First-principles data

rhombohedral F12 K2 O1 Zr3 [R-3m, #166] / HSE06 / theoretical minimum direct band gap 7.66 eV / theoretical band-gap energy (incl. SOC) 7.65 eV
triclinic Cu1 Mo3 Na4 O12 [P-1, #2] / HSE06 / theoretical minimum direct band gap 3.98 eV
triclinic Ag2 Ce1 Cl8 Cu1 [P-1, #2] / r2SCAN+rVV10 / theoretical minimum direct band gap 0.56 eV
MnNbO3 [P-1] / GW (G₀W₀@r2SCAN) / theoretical minimum direct band gap 1.83 eV / theoretical band-gap energy (incl. SOC) 1.64 eV / quasi-particle pole strength at the valence band top 0.73 / spectral weight of the quasiparticle peak at the CBM 0.74
trigonal Cl6 Co1 Mg2 [P-31m, #162] / HSE06 / theoretical minimum direct band gap 4.54 eV
orthorhombic Ba1 Ca1 Mn1 S3 [Cmcm, #63] / HSE06 / theoretical minimum direct band gap 2.80 eV
monoclinic Cu2 Na2 O6 Te1 [C2/m, #12] / HSE06 / theoretical minimum direct band gap 3.98 eV / theoretical band-gap energy (incl. SOC) 3.92 eV
Cs4Cd2PbSn [Amm2] / HSE06 / theoretical minimum direct band gap 0.62 eV / theoretical band-gap energy (incl. SOC) 0.62 eV / theoretical minimum vertical band gap in the presence of SOC 0.62 eV